DFT results

La₅Ru₂Bi (space group I4/mcm, #140) was studied in r2SCAN meta-GGA, where its average Bader volume per La atom equals 27.2 Å^3, its average Bader volume per Ru atom equals 30.4 Å^3 and its average Bader volume per Bi atom equals 45.6 Å^3.
Within r2SCAN meta-GGA, Ni₅Te (space group C2/m, #12) is found to have an average Bader volume per Ni atom of 10.9 Å^3 and an average Bader volume per Te atom of 17.1 Å^3.
scotlandite (PbSO₃) was studied in r2SCAN meta-GGA, where its average Bader volume per Pb atom equals 20.8 Å^3, its average Bader volume per S atom equals 10.2 Å^3 and its average Bader volume per O atom equals 14.2 Å^3.
ScNi3Ga2 (space group P6/mmm) was studied in r2SCAN meta-GGA, where its average Bader volume per Sc atom equals 11.7 Å^3, its average Bader volume per Ni atom equals 14.6 Å^3 and its average Bader volume per Ga atom equals 13.8 Å^3.
AgBiSn2Te4 (space group P2/m) was studied in r2SCAN+rVV10, where its average Bader volume per Ag atom equals 21.5 Å^3, its average Bader volume per Bi atom equals 27.2 Å^3, its average Bader volume per Sn atom equals 25.3 Å^3 and its average Bader volume per Te atom equals 35.7 Å^3.
Within r2SCAN meta-GGA, MoPd₄Pt (space group P2/m, #10) is found to have an average Bader volume per Mo atom of 13.2 Å^3, an average Bader volume per Pd atom of 15.0 Å^3 and an average Bader volume per Pt atom of 16.8 Å^3.
K3Pu2TiS6 (space group C2/m) was studied in r2SCAN meta-GGA, where its average Bader volume per K atom equals 21.1 Å^3, its average Bader volume per Pu atom equals 20.7 Å^3, its average Bader volume per Ti atom equals 10.7 Å^3 and its average Bader volume per S atom equals 31.4 Å^3.
Within r2SCAN+U, Bi₂V₃(PO₄)₆ (space group P1, #1) is found to have an average Bader volume per Bi atom of 19.6 Å^3, an average Bader volume per V atom of 6.9 Å^3, an average Bader volume per P atom of 2.8 Å^3 and an average Bader volume per O atom of 15.2 Å^3.
α-CuMoO₄ was studied in r2SCAN meta-GGA, where its average Bader volume per Cu atom equals 9.8 Å^3, its average Bader volume per Mo atom equals 11.0 Å^3 and its average Bader volume per O atom equals 15.9 Å^3.
ZrTi2Ga4 (space group I4/mmm) was studied in r2SCAN meta-GGA, where its average Bader volume per Zr atom equals 16.1 Å^3, its average Bader volume per Ti atom equals 11.6 Å^3 and its average Bader volume per Ga atom equals 19.1 Å^3.
C₂₈H₂₀CoN₈O₁₂ (space group C2, #5) was studied in r2SCAN+rVV10, where its average Bader volume per Co atom equals 9.8 Å^3, its average Bader volume per C atom equals 9.9 Å^3, its average Bader volume per O atom equals 16.7 Å^3, its average Bader volume per N atom equals 9.6 Å^3 and its average Bader volume per H atom equals 6.0 Å^3.
Within r2SCAN meta-GGA, LuHSe (space group P6̄m2, #187) is found to have an average Bader volume per Lu atom of 13.3 Å^3, an average Bader volume per H atom of 7.1 Å^3 and an average Bader volume per Se atom of 26.1 Å^3.
Within r2SCAN meta-GGA, Y₄Ir₇Ge₆ (space group Im3̄m, #229) is found to have an average Bader volume per Y atom of 13.3 Å^3, an average Bader volume per Ir atom of 20.4 Å^3 and an average Bader volume per Ge atom of 16.0 Å^3.
MgZnTe₂ (space group I4̄2d, #122) was studied in r2SCAN+rVV10, where its average Bader volume per Mg atom equals 7.6 Å^3, its average Bader volume per Zn atom equals 17.0 Å^3 and its average Bader volume per Te atom equals 49.1 Å^3.
Within r2SCAN meta-GGA, Ca₂Ni₄GaGe₃ (space group P4̄m2, #115) is found to have an average Bader volume per Ca atom of 13.0 Å^3, an average Bader volume per Ni atom of 15.5 Å^3, an average Bader volume per Ga atom of 16.1 Å^3 and an average Bader volume per Ge atom of 19.1 Å^3.
Fr₂Ag₂HfSe₄ (space group C222, #21) was studied in r2SCAN+rVV10, where its average Bader volume per Fr atom equals 41.2 Å^3, its average Bader volume per Ag atom equals 23.3 Å^3, its average Bader volume per Hf atom equals 14.9 Å^3 and its average Bader volume per Se atom equals 35.8 Å^3.
Within r2SCAN meta-GGA, Pd₃Pt₂ (space group I4/mmm, #139) is found to have an average Bader volume per Pd atom of 14.3 Å^3 and an average Bader volume per Pt atom of 16.3 Å^3.
chalcopyrite-type BeSiP₂ was studied in r2SCAN meta-GGA, where its average Bader volume per Be atom equals 2.3 Å^3, its average Bader volume per Si atom equals 8.5 Å^3 and its average Bader volume per P atom equals 28.0 Å^3.
CaLa₃Al₈ (space group R3m, #160) was studied in r2SCAN meta-GGA, where its average Bader volume per Ca atom equals 14.5 Å^3, its average Bader volume per La atom equals 23.8 Å^3 and its average Bader volume per Al atom equals 22.4 Å^3.
Ba₂MnZrTe₅ (space group Cmc2₁, #36) was studied in r2SCAN+rVV10, where its average Bader volume per Ba atom equals 28.2 Å^3, its average Bader volume per Mn atom equals 16.2 Å^3, its average Bader volume per Zr atom equals 15.8 Å^3 and its average Bader volume per Te atom equals 43.9 Å^3.
Within r2SCAN meta-GGA, La5Si2Te (space group I4/mcm) is found to have an average Bader volume per La atom of 28.2 Å^3, an average Bader volume per Si atom of 29.9 Å^3 and an average Bader volume per Te atom of 40.9 Å^3.
Within r2SCAN meta-GGA, Th₂N₂Se (space group P3̄m1, #164) is found to have an average Bader volume per Th atom of 20.0 Å^3, an average Bader volume per N atom of 15.6 Å^3 and an average Bader volume per Se atom of 30.6 Å^3.
Within r2SCAN meta-GGA, MgRh₂Zn (space group P4/mmm, #123) is found to have an average Bader volume per Mg atom of 4.9 Å^3, an average Bader volume per Rh atom of 19.6 Å^3 and an average Bader volume per Zn atom of 11.5 Å^3.
ErCo₅P₃ (space group Pnma, #62) was studied in r2SCAN meta-GGA, where its average Bader volume per Er atom equals 13.2 Å^3, its average Bader volume per Co atom equals 10.4 Å^3 and its average Bader volume per P atom equals 13.9 Å^3.